Ba₂FeO₅ [#107] (spins 120° spiral) was studied in DFT (PBEsol), where its net moment equals 0.0 μB per atom.

NpC₆ [#123] was studied in HSE06 hybrid DFT (remark: not the ground state), where its net moment equals 0.0 μB per atom.

YFe₂Ge₂ [#139] (+0.75% biaxial strain in the (001) plane) was studied in DFT (PBEsol) (remark: doubtful), where its net moment equals 0.2 μB per atom.

Hf₄CrC₂N₃ [#107] was studied in DFT (PBEsol) (remark: not the ground state), where its net moment equals 0.2 μB per atom.